crystal	space group	method	remark	ΔH<sub>f</sub> [eV per atom]
SnPb3Si4C5Ge3	Pm	r2SCAN	-	0.61
Pt2GeSi	Pmc21	r2SCAN+SOC	doubtful: it includes the strain energy of another functional's geometry	-0.53
MgCd2Zn2Te5	Imm2	PBE+D3	doubtful: it includes the strain energy of another functional's geometry	-0.42
Na<sub>3</sub>Ta<sub>2</sub>NbO<sub>9</sub>	No. 164	LDA	doubtful: it includes the strain energy of another functional's geometry	-2.89
InScO<sub>3</sub>	No. 161	revPBE	doubtful: it includes the strain energy of another functional's geometry	-2.35
In<sub>4</sub>AsP<sub>3</sub>	No. 215	r2SCAN	-	-0.38
Co<sub>3</sub>Pt<sub>2</sub>Ni<sub>3</sub>	No. 99	r2SCAN	-	-0.11
PbCaB4C4	I422	PBE	-	0.00
InGaAlAs<sub>3</sub>	No. 156	LDA	-	-0.31
Hf<sub>3</sub>ZrCN<sub>3</sub>	No. 38	r2SCAN	-	-1.76
InAl<sub>3</sub>O<sub>6</sub>	No. 146	RPBE	doubtful: it includes the strain energy of another functional's geometry	-2.40
InAl<sub>2</sub>P<sub>3</sub>	No. 156	r2SCAN	doubtful: it includes the strain energy of another functional's geometry	0.15